{"compound": "monoclinic I4 O3 W2", "space_group": "No. 12", "method": "r2SCAN+rVV10", "mean distance from I to its nearest neighbour [Å]": 2.758}
{"compound": "triclinic ordered Sn3SbTe0.5Se1.5", "space_group": "No. 2", "system": "neutral native Sb interstitial, 36-atom cell, chemical potentials of the pure elements", "method": "HSE06", "remark": "doubtful: it includes the strain energy of another functional's geometry", "formation energy [eV]": 0.67}
{"compound": "tetragonal Ca1 N1 O2 Ta1", "space_group": "No. 140", "system": "Ta-site Mo, site fraction 1/8", "method": "PBEsol", "remark": "doubtful: the cell isn't fully relaxed", "net spin moment of the cell [μB]": 0.492, "largest spin moment on one atom [μB]": 0.281}
{"compound": "trigonal Ge2 Mo3 Si1 Ti3", "space_group": "No. 157", "method": "r2SCAN+rVV10", "density of states within about 0.4 eV of the Fermi level [states/eV per atom]": 0.732}